DFT results

r2SCAN predicts that a neutral selenium monovacancy (V<sub>Se</sub>) (site 2 of 4) in monoclinic KLaSiSe<sub>4</sub> in P2<sub>1</sub>, no. 4 (28-atom cell) has a computed widest gap in the density of states around E<sub>F</sub> of 2.047 eV and a computed HOMO-LUMO gap of 2.047 eV. PBEsol predicts that W substituting for Mo (site 2 of 4) in a sheet of TiMo4S8Se2 (1 in 8) (remark: doubtful) has an electron affinity (EA) of 5.6 eV. r2SCAN+D3(BJ)-ATM predicts that the neutral silicon self-interstitial (Si<sub>i</sub>) in trigonal Ti<sub>10</sub>Si<sub>7</sub> in P-31m, no. 162 (34-atom cell) has an electronic density of states near the Fermi level (within about 0.4 eV) of 0.606 states/eV per atom. PBEsol gives tetragonal Sc<sub>4</sub>HfPd<sub>5</sub> in P4/mmm, no. 123 a bulk modulus of 124 GPa.